Computed values

Formula	Space group	System	Theory	Remark	Result
Al₂AsGa₂PSb₂	Amm2	-	r2SCAN meta-GGA	-	formation energy from the elements -0.36 eV/atom
caesium hexafluoroosmate(V) (CsOsF₆)	R3̄m	+1.2% shear, axes [11̄00] and [112̄0]	HSE06 hybrid DFT	-	maximum atom-resolved spin moment 1.727 μB; strain energy 0.056 meV/atom; τ_shear 0.079 GPa
B₂Ga₂LuY₃	Cm	-	HSE06 hybrid DFT	-	volume 19.9 Å³/atom
AgLaMg₄	P4/mmm	-	r2SCAN meta-GGA	without LO-TO splitting	highest phonon wavenumber at q = 0 (without LO–TO splitting) 250 cm^-1
F₄Fr₅H	I4/m	-	mBEEF	-	formation energy from the elements -2.27 eV/atom
O₆Pb₃Sn	R3̄	-1% [112̄0] uniaxial strain	r2SCAN meta-GGA	-	lattice parameter c 14.21 Å; mass density 9.673 g/cm3; mean NN distance 2.170 Å; shortest Sn nearest-neighbour distance 2.066 Å; maximum first-shell bond length around tin 2.072 Å; strain averaged over the two transverse directions 0.329 %
Bi₄CdGa₄Se	R3m	-	M08-SO	doubtful: the k-points may have missed a band edge, or a crossing of bands	theoretical minimum vertical band gap 0.994 eV
O₄PbSi	I4̄	-	DFT (PBEsol)	without LO-TO splitting	highest phonon wavenumber at q = 0 (without LO–TO splitting) 891 cm^-1
Li₂Se₄SiZn	I4̄	-	r2SCAN50	-	theoretical minimum vertical band gap 6.139 eV
MgZn₈	I4/mmm	-	GAM	without LO-TO splitting	highest phonon wavenumber at q = 0 (without LO–TO splitting) 260 cm^-1
AgCdGaSSe₂	P1	-	r2SCAN meta-GGA	-	volume 25.1 Å³/atom
BaSrIn	F-43m	-	MS-B86bl	-	volume 48.7 Å³/atom